The (001) facet of perovskite CaNbO3 was studied in BEEF-vdW, on RPBE's structures, where its ΔE_CO* (BEEF-vdW) equals -1.32 eV.
Within BEEF-vdW, on RPBE's structures, the (110) facet of Ru2 Sc1 Zr1 (Fm-3m, #225) is found to have a ΔE_CO* (BEEF-vdW) of -2.24 eV.
Within BEEF-vdW, on RPBE's structures, the (10-11) facet of As1 Ca1 Rh6 Si3 (P-6m2, #187) is found to have a ΔE_CO* (BEEF-vdW) of -2.01 eV.
The (11-21) facet of C40 niobium disilicide (P6_222, #180) was studied in BEEF-vdW, on RPBE's structures, where its ΔE_CO* (BEEF-vdW) equals -1.49 eV.
The (01-18) facet of C1 N3 Zr4 (R-3m, #166) was studied in BEEF-vdW, on RPBE's structures, where its ΔE_CO* (BEEF-vdW) equals -0.63 eV.
The (116) surface of Ca2TiPt7P3 (I-4m2) was studied in BEEF-vdW, on RPBE's structures, where its ΔE_CO* (BEEF-vdW) equals -1.026 eV.
The (001) facet of B2 Ge1 Ta5 (I4/mcm, #140) was studied in BEEF-vdW, on RPBE's structures, where its ΔE_CO* (BEEF-vdW) equals -3.21 eV.
Within BEEF-vdW, on RPBE's structures, the (0001) facet of Ga1 La2 Rh3 (R-3m, #166) is found to have a ΔE_CO* (BEEF-vdW) of -2.28 eV.
The (110) facet of half-Heusler TiPdSn (slab: large) was studied in BEEF-vdW, on RPBE's structures, where its ΔE_CO* (BEEF-vdW) equals -1.57 eV.
The (20-1) facet of Co1 Ge3 Hf3 (C2/m, #12) was studied in BEEF-vdW, on RPBE's structures, where its ΔE_CO* (BEEF-vdW) equals -1.58 eV.
Within BEEF-vdW, on RPBE's structures, the (010) facet of Nb1 O3 Sr1 (Pnma, #62) is found to have a ΔE_CO* (BEEF-vdW) of -1.30 eV.
The (001) surface of Hf3NiSi3 (C2/m) was studied in BEEF-vdW, on RPBE's structures, where its ΔE_CO* (BEEF-vdW) equals -1.44 eV.